DFT results

At the r²SCAN level, Au₂GeSb (No. 166) shows a CIE 1976 lightness of 91, a CIELAB a* of 1, a b* of -1 and a CIE 1976 a,b chroma of 1.

According to r²SCAN, Sc₅Si₆ (No. 65) has an elastic stiffness constant C44 of 57.5 GPa, an elastic stiffness constant C55 of 103 GPa and an elastic stiffness constant C66 of 47.9 GPa.

At the r²SCAN level, SrLaAg₂ (No. 225) shows a volume of 28 Å3/atom.

According to r²SCAN, Sc2NiPd (P4/mmm) has a CIE 1976 lightness of 69, a CIELAB a* of 1, a b* of 8 and a CIE 1976 a,b chroma of 8.

At the r²SCAN level, SrAgSn (No. 62) shows a principal EFG component Vzz at the Sr site of 1.14 ×10²¹ V/m², a strontium electric field gradient (EFG) asymmetry parameter of 0.18, a magnitude of e²qQ/h at the Sr site of 8.38 MHz, a Sr NQR frequency ν_NQR (highest line) of 1.39 MHz, a principal EFG component Vzz at the Ag site of 4.36 ×10²¹ V/m² and a silver electric field gradient (EFG) asymmetry parameter of 0.32.

According to r2SCAN+U, LiSr3MoO6 (C2/c) has a rigidity modulus of 50.3 GPa, a Young modulus of 130 GPa, a Poisson ratio (ν) of 0.29, a ρ_calc of 5.04 g/cc, a bulk modulus of 102 GPa and a universal elastic anisotropy index of 0.22.

At the r²SCAN level, Rb₂Cd(CO₃)₂ (No. 166) shows a volume of 14 Å3/atom.

According to r²SCAN, Ba₂NiPdIn₄ (No. 38) has a Drude plasma frequency of 3.41 eV, a √⟨v_F²⟩ of 4.97 ×10⁵ m/s, an interconnect figure of merit ρλ of 22.2 ×10⁻¹⁶ Ω m², a lowest Drude plasma frequency of 3.24 eV, a largest principal value of ωp of 3.67 eV and a ρλ along the most favorable axis of 19.7 ×10⁻¹⁶ Ω m².

At the r2SCAN+U level, Y₃VO₅(OH)₃ (No. 11) shows a dNN(O–H) of 0.96 Å, a dNN(V–O) of 1.70 Å and a dNN(Y–O) of 2.22 Å.

At the r²SCAN level, LiLa₄RhO₈ (No. 65) shows a mean atoms-in-molecules (AIM) basin volume for Li of 3.7 Å^3, a mean atoms-in-molecules (AIM) basin volume for La of 18.2 Å^3, a mean atoms-in-molecules (AIM) basin volume for Rh of 16.6 Å^3 and a mean atoms-in-molecules (AIM) basin volume for O of 14.0 Å^3.

According to r²SCAN, Ca₂Ag₃Zn₄ (No. 69) has a principal EFG component Vzz at the Ca site of 0.72 ×10²¹ V/m², a calcium electric field gradient (EFG) asymmetry parameter of 0.16, a magnitude of e²qQ/h at the Ca site of 0.709 MHz, a Ca NQR frequency ν_NQR (highest line) of 0.152 MHz, a principal EFG component Vzz at the Zn site of -3.08 ×10²¹ V/m² and a zinc electric field gradient (EFG) asymmetry parameter of 0.73.

According to r2SCAN+rVV10, the 119Sn Mössbauer spectrum of LaSnS (No. 129) has a Sn IS vs. CaSnO₃ or SnO₂ of 2.12 mm/s, a Mössbauer quadrupole splitting of tin of 1.68 mm/s, a principal EFG component Vzz at the Sn site of -20.2 ×10²¹ V/m² and a tin electric field gradient (EFG) asymmetry parameter of 0.00.

According to r2SCAN+U+rVV10, TlMoH2Br8 (P-1) has an electron effective mass at 10° from the b axis of 2.0 m₀, an effective electron mass at 17° to the a direction of 3.7 m₀ and an electron mass 16° off the ab-plane normal of 14 m₀.

According to r²SCAN, Hf₂FeRh (No. 123) has a ρλ along the worst axis of 14.4 ×10⁻¹⁶ Ω m².

At the r²SCAN level, MgRh₃B (No. 221) shows an elastic stiffness constant C11 of 414 GPa, an elastic stiffness constant C12 of 85.9 GPa and an elastic stiffness constant C44 of 78.1 GPa.

According to r²SCAN, MnRh4Zn2Sn (P4/mmm) has a ρλ along the worst axis of 15.6 ×10⁻¹⁶ Ω m².